The (311) surface of L12 MnPt3 (Pm-3m) (4.7 Å film) was studied in DFT-HSE06 (remark: doubtful: it includes the strain energy of another functional's geometry), where its specific surface energy equals 2.14 J/m^2.

Within DFT-r2SCAN, Nb₂GaInO₈ (P2, #3) is found to have a G_H of 70.34 GPa, a modulus of elasticity (Hill average) of 188.6 GPa, an alloy formation enthalpy from the P2/c parent compounds InNbO₄ and GaNbO₄ of 15.17 meV/atom, a polycrystalline Poisson's ratio ν (Hill average) of 0.341, a longitudinal acoustic velocity (polycrystalline average) of 6.936 km/s and a transverse sound velocity v_t of the polycrystalline aggregate of 3.408 km/s.

CdTlF₂Br (P4mm, #99) was studied in DFT-HSE06, where its calculated minimum vertical band gap equals 4.173 eV.

Within optB88-vdW, Ge at the Cu position (Ge_{Cu}) in CuAl₂O₄ (copper aluminate) (Fddd, #70) (1-in-4 replacement) (remark: doubtful: it includes the strain energy of another functional's geometry) is found to have a substitutional energy of -2.21 eV.